Calculated properties

- Ge1 O12 Se4 Si1 [P-1, no. 2]: DFT-LDA (remark: doubtful: it includes the strain energy of another functional's geometry) energy of formation -1.49 eV/atom
- RbNa5P2 [P3m1]: PET-OMat-S (machine-learned potential) energy of formation -0.30 eV/atom